DFT results

Task: estimate the r²SCAN+rVV10 result for Ni2FeSe6 in C2/m.
Answer: free-carrier plasma frequency 2.46 eV, Fermi velocity vF (rms) 4.02 ×10⁵ m/s, ρ0λ product 35.6 ×10⁻¹⁶ Ω m², lowest free-carrier plasma energy 1.78 eV, ωp,max 2.80 eV and ρ0λ along the best axis 27.1 ×10⁻¹⁶ Ω m²

Task: estimate the r2SCAN meta-GGA result for Y3InGa3 in C2/m.
Answer: free-carrier plasma frequency 1.90 eV, Fermi velocity vF (rms) 2.58 ×10⁵ m/s, ρ0λ product 38.3 ×10⁻¹⁶ Ω m², lowest free-carrier plasma energy 1.62 eV, ωp,max 2.04 eV and ρ0λ along the best axis 32.8 ×10⁻¹⁶ Ω m²